Q: What does r²SCAN give for B_Si at the 60° perfect dislocation in Si (Fd-3m, no. 227) (Burgers vector 1/2⟨110⟩, line along ⟨110⟩, glide plane (111), core structure: glide set, with a 5/7 ring and its core atoms paired along the line, one defect per 15.4 Å of line)?
A: The distance between boron and its closest atom in the bulk, charge -1 is 2.08 Å and the Lowdin charge of B, bulk defect in charge state -1 is -0.76 e.

Q: What does r²SCAN give for boron replacing carbon at the Frank partial dislocation bordering an inserted extra plane in C (Fd-3m, no. 227) (Burgers vector 1/3⟨111⟩, line along ⟨110⟩, fault plane (111), core structure: 5/7 ring, with every atom fourfold, one defect per 10.1 Å of line)?
A: The d_NN(B) at the dislocation core, q = -1 is 1.58 Å, the net atomic charge of B at the dislocation core from Löwdin population analysis, charge state -1 is 0.00 e, the core-centre distance of the minimum-energy site, charge -1 is 2.2 Å and the percentage excess in Voronoi volume, in the pristine core, at its preferred site in charge state -1 is 18.4 %.